At the HSE level, HgRuZr2 (No. 123) shows a density of states within about 0.2 eV of the Fermi level of 0.518 states/eV per atom and a mean Fermi velocity of 3.516 10⁵ m/s.